Simulation summary

We ran r2SCAN+rVV10 on m-HfO2 (P21/c) (0% biaxial strain relative to the polar phase's (011) plane, lowest-energy orientation for this phase) and found that its average AIM (Bader) charge of Hf is 2.73 e and its average AIM (Bader) charge of O is -1.37 e.